1. BaTiO3 in P63/mmc: r2SCAN E_f -3.4 eV/atom; vs observed: BaTiO3 (P4mm): formation enthalpy = -1659.8 kJ/mol (298 K)
2. AlSi7C7N in Pmn2_1, orthorhombic: r2SCAN+rVV10 E_f -0.5 eV/atom
3. Co2Mn4O11 in P-1, triclinic: r2SCAN+U E_f -1.6 eV/atom
4. KB2C4N in P1, triclinic: r2SCAN+rVV10 E_f -0.4 eV/atom
5. Ca3Sn2As2Se2 in P-3m1, trigonal: r2SCAN E_f -1.4 eV/atom
6. Cu2AlSi4O11(OH) in P1, triclinic: r2SCAN+U+rVV10 E_f -2.5 eV/atom
7. Ca4Sc7ZrO16 in Pmc21: r2SCAN E_f -3.6 eV/atom
8. Li3Ag14HBr18 in P31m, trigonal: r2SCAN+D4 E_f -0.6 eV/atom